Relaxed structures from a DFT study of the gas-phase abstraction MoCp2Cl2 + H → MoCp2Cl + HCl

They can include metastable forms and fragments. Learned potentials proposed many of the starting structures.

The products' complex (10 C, 2 Cl, 11 H and 1 Mo atoms, doublet), relaxed in ωB97X-D3(BJ):
24
pbc="F F F"
Mo 0.163 -0.309 0.07
C -0.843 -1.953 -1.197
H -0.35 -2.916 -1.32
C -1.71 -1.595 -0.138
H -2.087 -2.252 0.644
C -2.043 -0.211 -0.333
H -2.737 0.361 0.278
C -1.39 0.269 -1.518
H -1.458 1.268 -1.946
C -0.654 -0.813 -2.042
H 0.009 -0.768 -2.904
C 0.446 1.79 0.958
H 0.258 2.701 0.394
C -0.502 1.042 1.735
H -1.54 1.321 1.899
C 0.161 -0.079 2.34
H -0.276 -0.803 3.025
C 1.51 -0.022 1.917
H 2.281 -0.758 2.141
C 1.684 1.125 1.079
H 2.601 1.396 0.558
Cl 2.196 -1.218 -0.895
Cl 2.083 1.78 -2.687
H 2.196 0.644 -2.058
